CdHgTeSe [Cm, monoclinic] | r²SCAN (remark: doubtful: the gap is so narrow that the bands may be crossed or inverted) | calculated minimum direct energy gap 0.142 eV
GaAl3P2As2 [R3m], on the lattice of GaAl3P2Sb2 | r2SCANh | calculated minimum direct energy gap 1.754 eV
Mg₂LiAlSe₄ [Cm, monoclinic] | GGA-PBEsol | calculated minimum direct energy gap 1.846 eV
LiTaIrAl [F4̄3m, cubic], at 4 gigapascals | r²SCAN | calculated minimum direct energy gap 1.589 eV
In₃AlAs₃Sb [Pmm2, orthorhombic] | HSE | calculated minimum direct energy gap 0.504 eV | arithmetic mean of the Voigt and Reuss shear moduli 30.73 GPa | Young's modulus (Voigt–Reuss–Hill average) 78.17 GPa | Poisson's ratio from the Hill-averaged bulk and shear moduli 0.272 | HV (empirical estimate) 4.640 GPa | aggregate compressional wave velocity VP 4.324 km s⁻¹
Rb3CuI2 [Immm], +1% biaxial strain in the (001) plane | r2SCAN+D3(BJ)-ATM | calculated minimum direct energy gap 2.662 eV
LuTaO4 [P2/c] | r2SCAN+rVV10 | calculated minimum direct energy gap 4.938 eV
Au₂InAlS₂Se₂ [P1, triclinic] | HSE | calculated minimum direct energy gap 2.778 eV
Ba₄As₂ClBr [P2/m, monoclinic], lattice fixed to that of Sr₄As₂ClBr | HSE12s | calculated minimum direct energy gap 1.252 eV
AgScTe₂ [P4̄m2, tetragonal] | mBEEF | calculated minimum direct energy gap 1.908 eV
NaIn₂I₃ [Immm, orthorhombic], -4.5% equibiaxial strain in (010) | HSE | calculated minimum direct energy gap 2.229 eV
Ag₂O₃ (silver sesquioxide) [Fdd2, orthorhombic], -1% equibiaxial strain in (100) | r2SCAN0 | calculated minimum direct energy gap 3.125 eV | strain energy Es 1.634 meV per atom | mean in-plane stress σ∥ (positive = tensile) -2.131 GPa